Computed values

a Ge vacancy near the interface of SiO2 on Si0.75Ge0.25(001) strained to Si, 2.1 Å into the Si0.75Ge0.25 from interface 1, at a site bonded to 1 Ge + 3 Si by DFT-HSE06 (remark: one site in one model; one charge is only metastable; the defect moves or rebonds away from this site; includes a wider rearrangement of the stack; its rebonding leaves an atom further out short of a bond; this method missed its lab check) → (-1/-2) charge transition level below the CBM of amorphous SiO2 2.61 eV